Computed values

compound & symmetry & system & functional & remark & result \\
\hline
IGZO (InGaZnO$_4$) & P2/m, No. 10 & pair made of an O vacancy defect and Sn on the In site, ordered cations, In site: 6 O, ⟨d⟩ = 2.19 Å, O site: 1 Ga + 3 In, ⟨d⟩ = 2.15 Å, M = 0 μB (q = +3) and 1 μB (q = +2), metastable state for q = +2 & DFT-r2SCAN & one charge is never the lowest (negative U); the pair isn't bound at some charges; from an extrapolated curve; such values missed their lab check & relaxation energy (charge +2, from the geometry of charge +3) 0.83 eV \\
α-cristobalite SiO2(101) with 4.9 single silanols per nm² & - & reaction O-Si(OEt)3* → O-Si(OH)(OEt)2* + CH2=CH2 (alkene elimination; following O-H* + Si(OEt)4 → O-Si(OEt)3* + EtOH; the grafted Si is bonded to one O of the surface), 1.63 nm² cell & r2SCAN+rVV10 & - & zero-point correction to the activation barrier -0.20 eV; zero-point correction to the reaction energy (to the separated products) -0.15 eV \\